Computed values

Compound & Symmetry & System & Theory & Result \\
\hline
Ba2PtNiS6 & Fm-3m & at 2 GPa & r²SCAN & density of states within about 0.2 eV of the Fermi energy 1.034 states/eV per atom \\
HgVF$_6$ & No. 148 & - & GGA-PBEsol & density of states within about 0.2 eV of the Fermi energy 0.746 states/eV per atom; near-E$_F$ spin polarization 99.98 %; highest spin magnetic moment among all atomic sites 0.902 μ_B \\
Ni$_3$Te$_2$ & No. 63 & - & r²SCAN & density of states within about 0.2 eV of the Fermi energy 0.671 states/eV per atom \\
HgSnSTe & No. 119 & - & GGA-PBEsol & density of states within about 0.2 eV of the Fermi energy 0.293 states/eV per atom \\
Co5Cu & P2/m & -3% biaxial strain in the (010) plane & GGA-PBEsol & density of states within about 0.2 eV of the Fermi energy 1.019 states/eV per atom; near-E$_F$ spin polarization -66.99 %; highest spin magnetic moment among all atomic sites 1.556 μ_B; average in-plane stress (tensile positive) -13.84 GPa \\
Rh$_4$Ni & No. 166 & - & HSEsol & density of states within about 0.2 eV of the Fermi energy 0.735 states/eV per atom; near-E$_F$ spin polarization 1.21 %; highest spin magnetic moment among all atomic sites 1.225 μ_B \\
Zr$_4$ZnC$_2$Bi & No. 187 & under biaxial strain of +1% in the (10$\bar{1}$0) plane & r²SCAN & density of states within about 0.2 eV of the Fermi energy 0.531 states/eV per atom; elastic strain energy 2.198 meV atom⁻¹; average in-plane stress (tensile positive) 1.993 GPa \\
Mo$_5$Ag$_2$ & No. 12 & - & BEEF-vdW & density of states within about 0.2 eV of the Fermi energy 0.757 states/eV per atom \\